Computed values

Q: What does r2SCAN give for orthorhombic lanthanum scandate?
A: The net spin moment is 0.0 Bohr magnetons per atom.

Q: What does r2SCAN give for the (10-12) surface of Ni10ZnP3 (space group P-3m1) (no spin)?
A: The surface energy γ is 1.9 J/m^2.

Q: What does r²SCAN+U give for ferrous pyrophosphate (space group P2_1/c)?
A: The net spin moment is 0.0 Bohr magnetons per atom.

Q: What does r2SCAN give for alpha″-Fe8N?
A: The bulk modulus B is 191 GPa.

Q: What does r²SCAN+rVV10 give for the (010) surface plane of In3Ir2Ba (space group Cmcm)?
A: The work function is 3.3 eV.

Q: What does r2SCAN give for pyrite-type manganese disulfide?
A: The modulus of elasticity in shear is 39 GPa and the E-modulus is 98 GPa.

Q: What does r²SCAN+D4 give for BiGeTe3 (space group P-31m)?
A: The ΔEf is -0.2 eV per atom.

Task: estimate the r2SCAN result for Ba2MgH6 (space group P-3m1).
Answer: modulus of elasticity in shear 33 GPa and E-modulus 78 GPa

Q: What does r2SCAN give for Ag2HgSnSeS3 (space group Cm)?
A: The calculated lowest direct bandgap is 0.19 eV.

Task: estimate the r2SCAN result for NbRh5 (space group Cmmm).
Answer: net spin moment 0.0 Bohr magnetons per atom

Task: estimate the HSE06 result for CS2O3F2 (space group P3_121).
Answer: calculated electronic band gap 4.0 eV

Q: What does HSE06, with r²SCAN's spin-orbit correction give for YAs3Te6 (space group P21/m)?
A: The calculated band gap Eg in the photovoltaic cell is 0.42 eV.